Compound & Symmetry & Case & Method & Remark & Result & experimental value \\
\hline
Ca4YScS6 & C2/m & - & DFT (PBEsol) & - & ΔH_f -2.15 eV/atom & - \\
Mg5ZnO6 & P-4m2 & pressure: 1.5 GPa & r2SCAN meta-GGA & - & direction-averaged lattice contribution to the thermal conductivity at 300 K 27.59 W/(m K); lattice thermal conductivity perpendicular to the c axis at 300 K 26.56 W/(m K); lattice thermal conductivity κ_L along c at 300 K 29.66 W/(m K); κ_l,avg (300 K, no isotope scattering) 29.04 W/(m K) & - \\
Na4RaP2 & R-3m & -1% [1-100] uniaxial strain & HSE06 hybrid DFT & - & calculated band gap 1.34 eV & - \\
CdZn2S2Se & C222 & ε_biax = +1.5% in the (001) plane & DFT (PBEsol) & - & calculated band gap 0.73 eV & - \\
In4P3Sb & P-43m & - & PET-OMat-S+D3(BJ) (machine-learned potential) & - & calculated Vickers hardness (empirical relation) 4.047 GPa; longitudinal sound velocity v_l (polycrystalline) 4.262 km/s; shear sound speed (polycrystalline) 2.307 km/s; Θ_D (elastic) 253.1 K & - \\
AuAgIn3Sn & Pmm2 & pressure: 3 GPa & r2SCAN meta-GGA & - & lowest q = 0 optical phonon frequency ν_opt (minus sign if imaginary) 49.55 cm⁻¹ & - \\
MgMnPt2 & Pmmm & at 1.5 GPa & DFT (PBEsol) & - & density of states N(E) averaged over approximately E_F ± 0.4 eV 0.396 states/eV per atom; max. Γ phonon freq. (computed cell) 315.6 cm⁻¹; largest local magnetic moment (spin contribution) 3.840 μB & - \\
TiRuAl2 & Fm-3m & constrained to the TiAgAl2 lattice & DFT-LDA & - & net magnetic moment μ 0.00 μB per atom & - \\
V2W & I4/mmm & - & HSE06 hybrid DFT & - & calculated band gap 0.00 eV & - \\
Zr6PtAg & Pm-3 & - & r2SCAN meta-GGA & - & cell volume per atom 20.7 Å^3/atom & - \\
Ta3W6Ti2Nb & Immm & - & DFT (PBEsol) & - & density of states N(E) averaged over approximately E_F ± 0.4 eV 0.942 states/eV per atom; arithmetic mean of the Voigt and Reuss shear moduli 70.55 GPa; aggregate Young's modulus Y (VRH) 192.8 GPa; ν_VRH 0.367; longitudinal sound velocity v_l (polycrystalline) 4.623 km/s; shear sound speed (polycrystalline) 2.122 km/s & - \\
Au3Ag & Pmm2 & - & r²SCAN-L & - & density of states N(E) averaged over approximately E_F ± 0.2 eV 0.317 states/eV per atom; mean Fermi velocity ⟨v_F⟩ 11.05 10⁵ m/s & - \\
Cd3MgSe4 & I-42m & - & WC & - & ΔH_f -0.73 eV/atom & - \\
AlCo3Ge2 & P6/mmm & - & r2SCAN meta-GGA & - & net magnetic moment μ 0.11 μB per atom & - \\
Ta2WTi2C5 & P3m1 & - & optPBE-vdW & - & ΔH_f -0.26 eV/atom & - \\
Hf3Pd2 & I4/mmm & - & DFT (PBEsol) & - & density of states N(E) averaged over approximately E_F ± 0.4 eV 0.859 states/eV per atom; max. Γ phonon freq. (computed cell) 163.8 cm⁻¹ & - \\
Au2CdSiSe3Te & Cm & - & DFT (PBEsol) & - & cell volume per atom 25.1 Å^3/atom & - \\
ZrAgZn2 & F-43m & - & HISS & without LO-TO splitting & highest optical phonon frequency at Γ 207 cm⁻¹ & - \\
FeS & P63/mmc & - & PBEsol+DMFT & - & calculated band gap 0.00 eV & FeS (phase not stated): band gap 0.1 eV \\
SrMgZn2H7F & Amm2 & - & HSE06 hybrid DFT & - & max. Γ phonon freq. (computed cell) 1631 cm⁻¹ & - \\
YLuO3 & Pnma & ε_biax = +3% in the (001) plane & r2SCAN meta-GGA & without LO-TO splitting & highest optical phonon frequency at Γ 633 cm⁻¹ & - \\
YAsO3 & R3m & - & r2SCAN meta-GGA & - & hole conductivity effective mass (directional harmonic mean) 2.955 m_e; max. Γ phonon freq. (computed cell) 776.6 cm⁻¹ & - \\
InB3N3As & R3m & - & BEEF-vdW & - & calculated band gap 0.00 eV & - \\
Cr3MnGa2 & P4mm & - & HSE03 & - & density of states N(E) averaged over approximately E_F ± 0.2 eV 0.524 states/eV per atom; arithmetic mean of the Voigt and Reuss shear moduli 126.4 GPa; aggregate Young's modulus Y (VRH) 316.8 GPa; c11 392.2 GPa; c12 126.5 GPa; c13 149.9 GPa & - \\
TaPtTl & F-43m & - & DFT-LDA & doubtful & hole conductivity effective mass (directional harmonic mean) 0.223 m_e & - \\
Sn2PbSiO8 & Cmm2 & - & DFT (PBEsol) & without LO-TO splitting & highest optical phonon frequency at Γ 751 cm⁻¹ & - \\
BiInSb2S6 & Cm & pressure: 4 GPa & r²SCAN+D3(BJ) & - & cell volume per atom 22.4 Å^3/atom & - \\
TiIr & Cmcm & - & OFR2 & - & ΔH_f -0.91 eV/atom & - \\
GaAl4P2As3 & R3m & - & PET-OMat-S (machine-learned potential) & - & cell volume per atom 22.5 Å^3/atom & - \\
InAu2Sb & R-3m & +2.4% uniaxial strain along [1-100] & PET-OMat-S (machine-learned potential) & without LO-TO splitting & highest optical phonon frequency at Γ 103 cm⁻¹ & - \\
Ti3Sn2S5Se5 & P3m1 & - & HSE12 & doubtful & calculated band gap 0.52 eV & - \\
Rb4SSe & P4/mmm & - & HSE03+SOC & - & effective mass of electrons 0.34 m_e & - \\